{"formula": "NiCo5O12", "sg": "P-1", "case": "at 600 K", "xc": "r2SCAN+U+rVV10", "cubic-to-harmonic force ratio in percent at classical thermal displacements": 17, "% of heat-carrying phonon scattering from 4ph processes": 9}
{"formula": "cubic MoSBr", "sg": "F-43m, No. 216", "case": "calculated at 300 K", "xc": "r2SCAN meta-GGA", "cubic-to-harmonic force ratio in percent at classical thermal displacements": 12, "% of heat-carrying phonon scattering from 4ph processes": 3, "off-diagonal contribution to lattice thermal conductivity in percent": 2}
{"formula": "B1 HfC", "case": "calculated at 300 K", "xc": "r2SCAN meta-GGA", "cubic-to-harmonic force ratio in percent at classical thermal displacements": 9, "% of heat-carrying phonon scattering from 4ph processes": 8, "off-diagonal contribution to lattice thermal conductivity in percent": 0.00}
{"formula": "cubic CuMnCr4S8", "sg": "F-43m, No. 216", "case": "calculated at 300 K", "xc": "r2SCAN meta-GGA", "cubic-to-harmonic force ratio in percent at classical thermal displacements": 17, "% of heat-carrying phonon scattering from 4ph processes": 5, "off-diagonal contribution to lattice thermal conductivity in percent": 2}
{"formula": "L21 Co2FeAl", "case": "calculated at 600 K", "xc": "r2SCAN meta-GGA", "cubic-to-harmonic force ratio in percent at classical thermal displacements": 17, "% of heat-carrying phonon scattering from 4ph processes": 15, "off-diagonal contribution to lattice thermal conductivity in percent": 2}
{"formula": "chalcopyrite Ga2AsP", "sg": "I-42d, No. 122", "case": "calculated at 600 K", "xc": "r2SCAN meta-GGA", "cubic-to-harmonic force ratio in percent at classical thermal displacements": 23, "% of heat-carrying phonon scattering from 4ph processes": 16, "off-diagonal contribution to lattice thermal conductivity in percent": 1}
{"formula": "monoclinic KNaMg2Si4O10F2", "sg": "C2/m, No. 12", "case": "calculated at 600 K", "xc": "r2SCAN meta-GGA", "cubic-to-harmonic force ratio in percent at classical thermal displacements": 20, "% of heat-carrying phonon scattering from 4ph processes": 25, "off-diagonal contribution to lattice thermal conductivity in percent": 25}
{"formula": "monoclinic Ni(VO)2(PO4)2", "sg": "P21/c, No. 14", "case": "calculated at 300 K", "xc": "r2SCAN+U", "cubic-to-harmonic force ratio in percent at classical thermal displacements": 13, "% of heat-carrying phonon scattering from 4ph processes": 12, "off-diagonal contribution to lattice thermal conductivity in percent": 11}
{"formula": "orthorhombic Al4As2O9", "sg": "Pbam, No. 55", "case": "calculated at 300 K", "xc": "r2SCAN meta-GGA", "cubic-to-harmonic force ratio in percent at classical thermal displacements": 13, "% of heat-carrying phonon scattering from 4ph processes": 3, "off-diagonal contribution to lattice thermal conductivity in percent": 3}
{"formula": "parascandolaite (KMgF3)", "case": "calculated at 300 K", "xc": "r2SCAN meta-GGA", "cubic-to-harmonic force ratio in percent at classical thermal displacements": 17, "% of heat-carrying phonon scattering from 4ph processes": 22, "off-diagonal contribution to lattice thermal conductivity in percent": 6}
{"formula": "orthorhombic Ba4TeS3", "sg": "Cmmm, No. 65", "case": "calculated at 300 K", "xc": "r2SCAN+rVV10", "cubic-to-harmonic force ratio in percent at classical thermal displacements": 19, "% of heat-carrying phonon scattering from 4ph processes": 8, "off-diagonal contribution to lattice thermal conductivity in percent": 4}
{"formula": "tetragonal LaY(AsO4)2", "sg": "I-4, No. 82", "case": "calculated at 300 K", "xc": "r2SCAN meta-GGA", "cubic-to-harmonic force ratio in percent at classical thermal displacements": 14, "% of heat-carrying phonon scattering from 4ph processes": 3, "off-diagonal contribution to lattice thermal conductivity in percent": 4}
{"formula": "AuCrS4", "sg": "P2/m", "case": "at 300 K", "xc": "r2SCAN meta-GGA", "cubic-to-harmonic force ratio in percent at classical thermal displacements": 16, "% of heat-carrying phonon scattering from 4ph processes": 5, "off-diagonal contribution to lattice thermal conductivity in percent": 0.00}
{"formula": "alpha-B", "sg": "R-3m", "case": "at 600 K", "xc": "r2SCAN meta-GGA", "cubic-to-harmonic force ratio in percent at classical thermal displacements": 17, "% of heat-carrying phonon scattering from 4ph processes": 4, "off-diagonal contribution to lattice thermal conductivity in percent": 2}
{"formula": "beta-LaSc3(BO3)4", "sg": "R32, No. 155", "case": "calculated at 300 K", "xc": "r2SCAN meta-GGA", "cubic-to-harmonic force ratio in percent at classical thermal displacements": 13, "% of heat-carrying phonon scattering from 4ph processes": 26, "off-diagonal contribution to lattice thermal conductivity in percent": 22}
{"formula": "α-Co2P2O7", "sg": "P21/c, No. 14", "case": "calculated at 300 K", "xc": "r2SCAN+U", "cubic-to-harmonic force ratio in percent at classical thermal displacements": 13, "% of heat-carrying phonon scattering from 4ph processes": 9, "off-diagonal contribution to lattice thermal conductivity in percent": 17}
{"formula": "L12 FePd3", "sg": "Pm-3m", "case": "at 300 K", "xc": "r2SCAN meta-GGA", "cubic-to-harmonic force ratio in percent at classical thermal displacements": 18, "% of heat-carrying phonon scattering from 4ph processes": 9, "off-diagonal contribution to lattice thermal conductivity in percent": 5}
{"formula": "monoclinic Hf3SnO8", "sg": "P2, No. 3", "case": "calculated at 600 K", "xc": "r2SCAN meta-GGA", "cubic-to-harmonic force ratio in percent at classical thermal displacements": 19, "% of heat-carrying phonon scattering from 4ph processes": 6, "off-diagonal contribution to lattice thermal conductivity in percent": 10}
{"formula": "tetragonal AgCuHgSiS4", "sg": "I-4, No. 82", "case": "calculated at 300 K", "xc": "r2SCAN meta-GGA", "cubic-to-harmonic force ratio in percent at classical thermal displacements": 22, "% of heat-carrying phonon scattering from 4ph processes": 30, "off-diagonal contribution to lattice thermal conductivity in percent": 19}
{"formula": "trigonal CoU2O6", "sg": "P321, No. 150", "case": "calculated at 600 K", "xc": "r2SCAN+U", "cubic-to-harmonic force ratio in percent at classical thermal displacements": 21, "% of heat-carrying phonon scattering from 4ph processes": 6, "off-diagonal contribution to lattice thermal conductivity in percent": 28}
{"formula": "rhombohedral Bi2Te2S", "sg": "R3m, No. 160", "case": "calculated at 300 K", "xc": "r2SCAN+rVV10", "cubic-to-harmonic force ratio in percent at classical thermal displacements": 21, "% of heat-carrying phonon scattering from 4ph processes": 10, "off-diagonal contribution to lattice thermal conductivity in percent": 9}
{"formula": "tetragonal BaPr2CuO5", "sg": "P4/mbm, No. 127", "case": "calculated at 600 K", "xc": "r2SCAN meta-GGA", "cubic-to-harmonic force ratio in percent at classical thermal displacements": 21, "% of heat-carrying phonon scattering from 4ph processes": 16, "off-diagonal contribution to lattice thermal conductivity in percent": 29}
{"formula": "tetragonal AgFe2GaTe4", "sg": "I-42m, No. 121", "case": "calculated at 300 K", "xc": "r2SCAN+rVV10", "cubic-to-harmonic force ratio in percent at classical thermal displacements": 23, "% of heat-carrying phonon scattering from 4ph processes": 26, "off-diagonal contribution to lattice thermal conductivity in percent": 2}
{"formula": "fergusonite LuTaO4", "sg": "C2/c, No. 15", "case": "calculated at 300 K", "xc": "r2SCAN meta-GGA", "cubic-to-harmonic force ratio in percent at classical thermal displacements": 14, "% of heat-carrying phonon scattering from 4ph processes": 5, "off-diagonal contribution to lattice thermal conductivity in percent": 7}
{"formula": "tetragonal Mn3O2F4", "sg": "P42/mnm, No. 136", "case": "calculated at 300 K", "xc": "r2SCAN+U", "cubic-to-harmonic force ratio in percent at classical thermal displacements": 18, "% of heat-carrying phonon scattering from 4ph processes": 8, "off-diagonal contribution to lattice thermal conductivity in percent": 7}
{"formula": "triclinic V2MoSiO6", "sg": "P1, No. 1", "case": "calculated at 300 K", "xc": "r2SCAN+U", "cubic-to-harmonic force ratio in percent at classical thermal displacements": 14, "% of heat-carrying phonon scattering from 4ph processes": 2, "off-diagonal contribution to lattice thermal conductivity in percent": 2}
{"formula": "rhombohedral Mg2MnAl3S8", "sg": "R-3m, No. 166", "case": "calculated at 300 K", "xc": "r2SCAN meta-GGA", "cubic-to-harmonic force ratio in percent at classical thermal displacements": 18, "% of heat-carrying phonon scattering from 4ph processes": 4, "off-diagonal contribution to lattice thermal conductivity in percent": 8}
{"formula": "Ba2Cu(AsO4)2", "sg": "C2/m", "case": "at 300 K", "xc": "r2SCAN meta-GGA", "cubic-to-harmonic force ratio in percent at classical thermal displacements": 17, "% of heat-carrying phonon scattering from 4ph processes": 16, "off-diagonal contribution to lattice thermal conductivity in percent": 9}
{"formula": "trigonal InSiS3", "sg": "P-31m, No. 162", "case": "calculated at 600 K", "xc": "r2SCAN+rVV10", "cubic-to-harmonic force ratio in percent at classical thermal displacements": 22, "% of heat-carrying phonon scattering from 4ph processes": 11, "off-diagonal contribution to lattice thermal conductivity in percent": 8}
{"formula": "monoclinic BaAu2GeSe2S2", "sg": "C2, No. 5", "case": "calculated at 600 K", "xc": "r2SCAN+rVV10", "cubic-to-harmonic force ratio in percent at classical thermal displacements": 30, "% of heat-carrying phonon scattering from 4ph processes": 22, "off-diagonal contribution to lattice thermal conductivity in percent": 17}
{"formula": "tetragonal BaGe2As2", "sg": "P42mc, No. 105", "case": "calculated at 600 K", "xc": "r2SCAN+rVV10", "cubic-to-harmonic force ratio in percent at classical thermal displacements": 27, "% of heat-carrying phonon scattering from 4ph processes": 13, "off-diagonal contribution to lattice thermal conductivity in percent": 19}
{"formula": "orthorhombic InS", "sg": "Pnnm, No. 58", "case": "calculated at 600 K", "xc": "r2SCAN meta-GGA", "cubic-to-harmonic force ratio in percent at classical thermal displacements": 26, "% of heat-carrying phonon scattering from 4ph processes": 12, "off-diagonal contribution to lattice thermal conductivity in percent": 4}